Simulation summary

ZrTi2Se6, sheet / GFN1-xTB (tight binding) (remark: doubtful: the cell and its end members may not have kept one structure) / E_mix (reference: TiSe2 and ZrSe2 sheets of the same type) -77.26 meV atom⁻¹
Zr2TiSe6 (zirconium titanium selenide), sheet / PBE (remark: doubtful: the cell and its end members may not have kept one structure) / E_mix (reference: TiSe2 and ZrSe2 sheets of the same type) 16.28 meV atom⁻¹
ordered Zr0.25Ti0.75Se2, sheet / MACE-MPA-0+D3(BJ) (machine-learned potential) (remark: doubtful: the cell and its end members may not have kept one structure) / E_mix (reference: TiSe2 and ZrSe2 sheets of the same type) 13.09 meV atom⁻¹